First-principles data

Task: estimate the transition-state theory on HSE06-D3(BJ)//r²SCAN+rVV10 result for the reaction [C4H9S]* + HfCl4 → Cl* + [C4H9S]HfCl3 at a full inhibitor layer of butanethiol (bound by BuSH + OH* → C4H9S* + H2O; 5.7 per nm²), less one molecule per cell, on OH-terminated wz-CoO(0001), 5.7 bridge-bonded OH per nm², a model for cobalt's native oxide (1.40 nm² supercell, gas pressure 10 Pa) (remark: not checked against measurements; from a constrained structure, not a true saddle; the constraint may raise the top; the products lie above the transition state; with estimated vibrations).
Answer: log10 of net reaction events per site per second at 350 °C, disregarding competing reactions -3.0

Q: What does transition-state theory on optB88-vdW//r²SCAN+rVV10 give for the reaction Hf(MeCp)2Me2 → Hf(MeCp)Me2* + MeCp* (Hf(MeCp)2Me2 = dimethylbis(methylcyclopentadienyl)hafnium) on bare Mo(110) (1.12 nm² cell, gas at 10 Pa) (remark: r2SCAN+rVV10 missed its lab check on sticking probabilities; a higher saddle may lie on the way; crowded by its periodic images; the adsorbed molecule has a nearly broken bond; the saddle covers only part of the step; the saddle may be that of another motion; with estimated vibrations)?
A: The log10 of net reaction events per site per second at 150 °C, disregarding competing reactions is 4.1, the log10 of net reaction events per site per second at 250 °C, disregarding competing reactions is 4.1, the log10 of net reaction events per site per second at 350 °C, disregarding competing reactions is 4.0 and the log10 of net reaction events per site per second at 450 °C, disregarding competing reactions is 4.0.

Q: What does transition-state theory on rev-vdW-DF2//r²SCAN+rVV10 give for the reaction AlHMe2 → AlMe2* + H* (AlHMe2 = hydridodimethylaluminium) at a full inhibitor layer of aniline (bound by aniline → C6H6N* + ½ H2; 5.4 per nm²) on bare Cu(111) surface (1.48 nm² supercell, gas pressure 10 Pa) (remark: not checked against measurements; a lower path may exist; an inhibitor lifts off the surface, over an unknown barrier; assumes that the H is carried off; from a constrained structure, not a true saddle; includes a rearrangement of the surface; other bonds change too; the inhibitors move aside, over an unknown barrier; the top may be a constrained point on the way into the layer; with estimated vibrations)?
A: The log10 of net reaction events per site per second at 150 °C, disregarding competing reactions is -2.2, the log10 of net reaction events per site per second at 250 °C, disregarding competing reactions is -1.5 and the log10 of net reaction events per site per second at 350 °C, disregarding competing reactions is -1.0.

Q: What does transition-state theory on HSE06-D3(BJ)//r²SCAN+rVV10 give for the reaction O-H* + MoO2(acac)2 → O-MoO2(acac)* + Hacac (MoO2(acac)2 = bis(acetylacetonato)dioxomolybdenum) at a full inhibitor layer of acetic acid (bound by AcOH + OH* → C2H3O2* + H2O; 5.4 per nm²), less one molecule per cell, on amorphous Al$_{2}$O$_{3}$ surface bearing 7.2 OH groups per nm² (1.11 nm² supercell, gas pressure 10 Pa) (remark: not checked against measurements; one patch of a glass that a learned potential made; the inhibitors move aside, over an unknown barrier; the reference layer relaxed to a lower form; the slab has a lower form; with estimated vibrations)?
A: The log10 of net reaction events per site per second at 150 °C, disregarding competing reactions is -21.5, the log10 of net reaction events per site per second at 250 °C, disregarding competing reactions is -18.3 and the log10 of net reaction events per site per second at 350 °C, disregarding competing reactions is -16.1.

Q: What does transition-state theory on HSE06-D3(BJ)//r²SCAN+rVV10 give for the reaction MoCl5 → MoCl4* + Cl* at a full inhibitor layer of butanethiol (bound by BuSH + F* → C4H9S* + HF; 4.2 per nm²), less one molecule per cell, on a-HfO$_{2}$ with 6.7 F/nm² (1.19 nm² supercell, gas pressure 10 Pa) (remark: not checked against measurements; in the adsorbed product the ligand only bridges to the surface; one patch of a glass that a learned potential made; the product can fall back, so it assumes a further step that takes 1 s; the slab has a lower form; with estimated vibrations)?
A: The log10 of net reaction events per site per second at 250 °C, disregarding competing reactions is -9.6, the log10 of net reaction events per site per second at 400 °C, disregarding competing reactions is -10.4 and the log10 of net reaction events per site per second at 550 °C, disregarding competing reactions is -10.9.

Q: What does transition-state theory on rev-vdW-DF2//r²SCAN+rVV10 give for the reaction Si-H* + RuCp2 → Si-Ru(C5H5)* + CpH (RuCp2 = bis(cyclopentadienyl)ruthenium) on α-cristobalite SiO$_{2}$(101) surface with 4.9 Si-H groups per nm² (1.63 nm² supercell, gas pressure 10 Pa) (remark: this method missed its lab check on sticking probabilities)?
A: The log10 of net reaction events per site per second at 150 °C, disregarding competing reactions is -23.5, the log10 of net reaction events per site per second at 250 °C, disregarding competing reactions is -18.2, the log10 of net reaction events per site per second at 350 °C, disregarding competing reactions is -14.8 and the log10 of net reaction events per site per second at 450 °C, disregarding competing reactions is -12.4.

Task: estimate the transition-state theory on optB88-vdW//r²SCAN+rVV10 result for the reaction Mo(PhEt)2 → Mo(PhEt)* + PhEt (Mo(PhEt)2 = bis(ethylbenzene)molybdenum) on NH$_{2}$/NH$_{3}$-terminated AlN(0001), with NH$_{2}$ on 3/4 and NH$_{3}$ on 1/4 of the topmost Al atoms (1.00 nm² supercell, gas pressure 10 Pa) (remark: r2SCAN+rVV10 missed its lab check on sticking probabilities; a higher saddle may lie on the way; a lower path may exist; a structure isn't fully relaxed; an unconfirmed saddle; from a constrained structure, not a true saddle; the polar slab has an unscreened field).
Answer: log10 of net reaction events per site per second at 150 °C, disregarding competing reactions -10.2, log10 of net reaction events per site per second at 250 °C, disregarding competing reactions -8.2 and log10 of net reaction events per site per second at 350 °C, disregarding competing reactions -6.8

Task: estimate the transition-state theory on optB88-vdW//r²SCAN+rVV10 result for the reaction Si(OH)(OtBu)3 → Si(OtBu)3* + OH* (Si(OH)(OtBu)3 = tris(tert-butoxy)(hydroxy)silane) at a full inhibitor layer of butanethiol (bound by BuSH → C4H9S* + ½ H2; 6.1 per nm²) on bare W(110) surface (1.48 nm² supercell, gas pressure 10 Pa) (remark: not checked against measurements; a surface atom is drawn up, over an unknown barrier; from a constrained structure, not a true saddle; its electronic state is in doubt; the final products' energy is unknown; with estimated vibrations).
Answer: log10 of net reaction events per site per second at 150 °C, disregarding competing reactions -111.4, log10 of net reaction events per site per second at 250 °C, disregarding competing reactions -90.9 and log10 of net reaction events per site per second at 350 °C, disregarding competing reactions -77.0